rhombohedral NiO2Te (R-3m, #166), C(O), 1 in 16 by DFT (PBEsol) (remark: doubtful) → substitutional energy 3.8 eV
TaNb4VC3 (P3m1), N substituting for C (next to 3 Nb and 3 V), 1 in 12 by BEEF-vdW → substitutional energy -1.1 eV
tetragonal CaSi3 (I4/mmm, #139), Al(Si) (site 2 of 2), 1 in 48 by hybrid DFT (HSE06) → substitutional energy -0.1 eV
orthorhombic Bi2OS2 (Ibam, #72), Sb(Bi), 1 in 12 by DFT (PBEsol) → substitutional energy 0.2 eV
hexagonal pentatitanium trisilicide (P63/mcm, #193), Bi(Si), 1 in 18 by DFT (PBEsol) → substitutional energy 2.2 eV
rhombohedral La2Mg3Zn3 (R3m, #160), Al(Zn) (site 1 of 3), 1 in 12 by PET-OMat-S (machine-learned potential) → substitutional energy 0.2 eV
tetragonal As2CaK2Mg (P-4m2, #115), Se(As), 1 in 8 by PBEsol+D3 (remark: doubtful: it includes the strain energy of another functional's geometry) → substitutional energy -0.5 eV
tetragonal BiCu2O2Se2Y (P4mm, #99), Ti(Y), 1 in 4 by DFT (r2SCAN) → substitutional energy 2.8 eV
orthorhombic GeIn3Sr2Zn4 (C222, #21), Hg(Zn) (site 2 of 3), 1 in 12 by AM05 (remark: doubtful: it includes the strain energy of another functional's geometry) → substitutional energy -0.2 eV
cubic IrLiSiTi (F-43m, #216), Mg(Li), 1 in 16 by optB86b-vdW (remark: doubtful: it includes the strain energy of another functional's geometry) → substitutional energy 1.7 eV
tetragonal GeRu4SnZn2 (P4/mmm, #123), Pb(Sn), 1 in 4 by BEEF-vdW (remark: doubtful: it includes the strain energy of another functional's geometry) → substitutional energy 1.6 eV
monoclinic As3In8P5 (Cm, #8), Fe(In) (site 5 of 6), 1 in 16 by DFT (PBEsol) → substitutional energy 1.6 eV
orthorhombic Ir4La2SbSn3 (C222, #21), Ba(La), 1 in 6 by PET-OMat-S (machine-learned potential) → substitutional energy 1.0 eV
monoclinic AlAs5Ga6P2 (Cm, #8), Zn(Ga) (site 6 of 6), 1 in 12 by DFT (r2SCAN) → substitutional energy 0.9 eV
cubic AlPd (P213, #198), Si(Al), 1 in 16 by DFT (r2SCAN) (remark: doubtful) → substitutional energy 0.6 eV
orthorhombic HfNTi2 (Cmmm, #65), Pb(Ti), 1 in 18 by DFT (PBEsol) → substitutional energy 3.2 eV